DFT results

[r²SCAN+SOC] C2 Hf3 N3 Ti2 (010) surface (Imm2), 6.7 Å film: N(E) within ~0.2 eV of EF = 0.277 states/eV per atom
[GAM] Ba2 Ge1 Pd1, film, in (11-20) orientation,, about 9 Å thick (on the ordered crystal's own axes), with Au for the outermost Pd: N(E) within ~0.2 eV of EF = 0.809 states/eV per atom